{"compound": "BeSiO3", "space_group": "R-3c", "system": "interstitial Ni", "method": "r²SCAN, against HSE06's band edges", "donor CTL below the CB minimum [eV]": 3.22, "acceptor level above the VBM [eV]": 6.46, "depth of the deepest CTL from the closest band edge [eV]": 3.22}
{"compound": "SrPbSeIF", "space_group": "No. 129", "system": "H interstitial", "method": "r²SCAN, against HSE06's band edges", "donor CTL below the CB minimum [eV]": 0.79, "acceptor level above the VBM [eV]": 0.81, "depth of the deepest CTL from the closest band edge [eV]": 0.79, "formation energy of H_i⁺ at the VBM [eV]": 1.04}
{"compound": "Be3B7N7Te3", "space_group": "No. 2", "system": "H interstitial", "method": "r²SCAN+rVV10, against HSE06's band edges", "donor CTL below the CB minimum [eV]": 2.04, "acceptor level above the VBM [eV]": 0.53, "depth of the deepest CTL from the closest band edge [eV]": 0.53, "formation energy of H_i⁺ at the VBM [eV]": 1.62}
{"compound": "Ba3Ca4H12BrCl", "space_group": "No. 107", "system": "Na substitutional on Ca", "method": "a hydrogen-like model (on r²SCAN's band mass)", "remark": "a hydrogen-like estimate", "donor CTL below the CB minimum [eV]": 0.10, "depth of the deepest CTL from the closest band edge [eV]": 0.10}
{"compound": "CsCuSnS3", "space_group": "No. 124", "system": "Ni substitutional on Cu", "method": "r²SCAN, against HSE06's band edges", "donor CTL below the CB minimum [eV]": 1.62, "acceptor level above the VBM [eV]": 2.28, "depth of the deepest CTL from the closest band edge [eV]": 1.01, "E_peak of the acceptor emission [eV]": 1.28, "classical energy barrier to non-radiative capture at the defect [eV]": 1.22}
{"compound": "BeHgGe2As4", "space_group": "No. 82", "system": "H interstitial", "method": "r²SCAN+rVV10, against HSE06's band edges", "donor CTL below the CB minimum [eV]": 0.24, "acceptor level above the VBM [eV]": 0.65, "depth of the deepest CTL from the closest band edge [eV]": 0.24, "formation energy of H_i⁺ at the VBM [eV]": 1.25}
{"compound": "MgZn2In3Al4SnSbN12", "space_group": "P1", "system": "N vacancy", "method": "a hydrogen-like model (on r²SCAN's band mass)", "remark": "a hydrogen-like estimate", "donor CTL below the CB minimum [eV]": 0.03}
{"compound": "Li3Ta2VO6", "space_group": "No. 63", "system": "H interstitial", "method": "r²SCAN, against HSE06's band edges", "donor CTL below the CB minimum [eV]": 1.33, "acceptor level above the VBM [eV]": 1.55, "depth of the deepest CTL from the closest band edge [eV]": 0.76}